Simulation summary

Formula & Space group & Case & Method & Remark & Result \\
\hline
reaction CoCp(CO)2* → Co(cyclo[CCHCHCHCH])(CO)2* + H* on Si-terminated CoSi2(111) precovered with 6.1 Co per nm² & - & in-plane cell area 1.49 nm² & harmonic transition-state theory on optB88-vdW//rev-vdW-DF2 & the same calculation in rev-vdW-DF2 missed its lab check on clean surfaces' barriers; may be too fast, as any rise to the separated fragments isn't counted & log10 of the reaction probability per gas-surface collision at 300 °C 0.0 \\
bare (100)-oriented MgO substrate & - & etch step ClF3(g) → ClF2 (on 2 Mg and 1 O) + F (on 2 Mg) (ClF3 breaking its Cl-F bond), simulation cell of 1.41 nm² & HSE06-D3(BJ)//r²SCAN+rVV10 & - & calculated electronic gap of the starting thin slab model, counting surface states 4.86 eV; pre-reaction highest occupied energy level of the slab with respect to vacuum -6.12 eV; E$_{LUMO}$ − E$_{vac}$ of the slab before reaction -1.26 eV \\
solution-phase oxidation by HO$_{2}$⁻ of the Si–Si linkage in Si(SiH$_{3}$)F$_{2}$–SiH$_{3}$ (a cluster mimicking silicon, with water as solvent) & - & 6 extra explicit H2O, [etchant] = 1 M, multistep oxidation pathway & ωB97M-V/SMD//B3LYP-D4 & this method missed its lab check; no saddle was found, so a constrained structure stands in for it & free energy of the Si–O bond-forming transition state TS1 relative to the isolated reactants at 25 °C 19.1 kJ/mol \\
interstitial Ti in amorphous Al$_{2}$O$_{3}$ & - & for q = 0, averaged over cells with only the lowest-energy site of each counted & r²SCAN+rVV10 on r²SCAN geometries & not checked against measurements; a learned potential made the glass; charge or spin leaves the guest in some cells & dissolution energy relative to bulk Ti 1.83 eV; insertion energy relative to an isolated Ti atom -3.04 eV \\
RuAl & Pm-3m & free-standing 0.78 nm thick (111) film, 9 atomic layers, both faces Al-terminated, with 6.5 H atoms/nm² adsorbed in an ordered layer on the top face, 300 K, current along [10-1], by projection on atomic spheres & r²SCAN & - & relative contribution of atomic layer 5 from the top (aluminum) to the ballistic conductance 0.6 % \\
interstitial H near the interface of Al2O3 on Al0.25Ga0.75N(0001) & - & 4.6 Å into the amorphous Al2O3 from interface 2, the N face, (000-1), of Al0.25Ga0.75N against Al2O3, bonded to 1 O at charge +1, bonded to 1 Al at charge -1 & r²SCAN & one site in one model; its depth differs with its charge; the same calculation in HSE06 missed its lab check & Hubbard U of the defect level, U_eff, with q = 0 as the middle charge state -3.18 eV \\
Si impurity at the coincidence-matched Mo(110)/bilayer-graphene heterointerface & - & one solute per 1.12 nm² of interface, 16:22 surface-cell match, rotation angle 6.2°, graphene under -0.1% and -2.6% in-plane strain & rev-vdW-DF2 & not checked against measurements; an idealized interface, with no sites tried inside the graphene & E$_{seg}$,min (from a bulk Mo substitutional site, negative if bound) -1.05 eV \\
CuAu-I ordered InGaAs$_{2}$ & - & Te substitutional on As complexed with a C substitutional on As, In and Ga in alternate (001) planes (the real alloy is mostly random), charge 0, atom: Ga with 1 C at 2.00 Å, 2 As at 2.51 Å and 1 Te at 2.85 Å, 2.0 Å from the defect & r²SCAN ΔSCF & such values missed their lab check, which had only other elements; one k-point can split like atoms by about 0.3 eV & Ga 2p binding energy shift with respect to the pristine bulk 0.08 eV; Ga 2p BE shift due to initial-state effects, relative to the perfect lattice 0.02 eV; final-state term of the Ga 2p CLS (referenced to the defect-free bulk) 0.06 eV \\
gas-phase proton-transfer reaction Nb(CH$_{3}$O)$_{2}$Cl$_{3}$ + CH$_{3}$OH → Nb(CH$_{3}$O)$_{3}$Cl$_{2}$ + HCl & - & - & PW6B95-D3(BJ)//ωB97X-D3(BJ) & the same calculation in ωB97M-V missed its lab check on activation energies & singlet TS enthalpy relative to isolated reactants (T = 298 K) 0.9 kJ/mol \\
GaN & - & Si substitutional on Ga complexed with a Mn substitutional on Ga, charge +1, spin 2, about Cs symmetry, nucleus: N with 1 Mn at 1.94 Å and 3 Ga at 1.95 to 1.98 Å, 1.94 Å from the atom with the most spin & r²SCAN on HSE06 geometries & in a test radical the isotropic part was over 25% off the all-electron value & isotropic ¹⁴N hfcc -0.93 MHz; dipolar hyperfine coupling T of ¹⁴N (A∥ = A$_{iso}$ + 2T) -1.19 MHz \\
MgZn$_{7}$Se$_{8}$ & F-43m, No. 216 & Cl substitutional on Se, ordered alloy, 16e site, 3 Zn + 1 Mg neighbours at a mean 2.47 Å, pure elements as reservoirs & HSE06 & not checked against measurements & formation energy ΔE$_{f}$ with the Fermi level at the center of the bandgap -0.27 eV; lowest-formation-energy charge state at midgap 1 e; formation energy E$_{f}$ of the defect with charge +1 for a Fermi level at the top of the valence band -1.52 eV \\
monoclinic Ga$_{2}$O$_{3}$ & - & O interstitial complexed with a Ti substitutional on Ga, charge -1, on the Ga site with 6 O at 1.94 to 2.07 Å, atom: O with 1 Ti at 1.91 Å, 2 Ga at 1.93 Å and 4 O at 2.22 to 2.48 Å, part of the defect & r²SCAN ΔSCF & such values missed their lab check & O 1s XPS chemical shift vs. the mean of all oxygen sites in the defect-free crystal -2.04 eV; initial-state contribution to the O 1s core-level shift relative to the average over O sites in the perfect crystal -1.67 eV; final-state term of the O 1s CLS (referenced to the mean of all O sites in the defect-free bulk) -0.37 eV \\